formula; symmetry; system; functional; remark; theoretical band gap [eV]; lab value
SnSb2Te4; R-3m, #166; biaxially strained by +1.2% in the (0001) plane; rVV10; doubtful: the gap is so narrow that the bands may be crossed or inverted; 0.1; -
ZrTiAu; Imma, #74; cell parameters taken from ZrTiIr; PBEsol+DMFT; -; 0.0; -
Hf3Si2; P4/mbm, #127; biaxially strained by +0.5% in the (001) plane; MS-PBEl; -; 0.0; -
Zn7Se2Te5; R3m, #160; -; HSE06; -; 1.5; -
CdSnZn2Te4; I-4, #82; -; r²SCAN+rVV10+SOC; -; 0.5; -
BaSnN2; P4/nmm, #129; cell parameters taken from BaTiN2; r²SCAN+rVV10; -; 0.4; -
CaNbVO6; Cm, #8; -; DD-RSH-CAM; -; 5.3; -
Ca2PbTe3; Immm, #71; -; HSE06; -; 2.2; -
beta-MoSi2; P6222; -; BEEF-vdW; doubtful: the gap is so narrow that the bands may be crossed or inverted; 0.1; -
MnNi3Ga2; P-3m1; +1.5% biaxial strain in the (0001) plane, other dimensions held; HSEsol; -; 0.0; -
orthorhombic KNbO3; -; -; HSE06; -; 3.4; -
Ba2H3Br; P-3m1, #164; [11-20]–[1-100] shear strain: +4.5%; HSE06; -; 3.1; -
Ni2PtFe; P4/mmm, #123; -; r2SCAN; -; 0.0; -
CuInSe2; P3m1; -; optB88-vdW; -; 0.0; CuInSe2 (chalcopyrite, I-42d): band gap 1.05 eV
cubic CdO2; Pa-3; -; LDA; -; 1.2; -
Na2Li2TiO4; C2/m, #12; -; r²SCAN+D3(BJ)-ATM; -; 3.0; -
Au3InSb2; I4/mmm, #139; -; r2SCAN; -; 0.0; -
MgZn3Se4; Pm, #6; -; HSE06; -; 2.6; -
CaPbSe2; P4/mmm, #123; -; HSE06; -; 1.1; -
Ga4AlP5; Imm2; on the lattice of Ga4AlAs5; PBEsol; -; 1.1; -
montroydite (HgO); -; biaxially strained by +1% in the (001) plane; HISS; -; 3.2; unstrained HgO (Pnma): band gap 2.2 eV
ZrCuPdAl; F-43m; on the lattice of ZrIrPdAl; r²SCAN+D3(BJ)-ATM; -; 0.0; -
ScGa2AlN4; Amm2, #38; ε = +1.5% along [100], all other strain components zero; GW (G0W0 from r²SCAN); -; 3.6; -
Y3Sc2GaN6; C2/m, #12; -; DD-PBE0; -; 1.2; -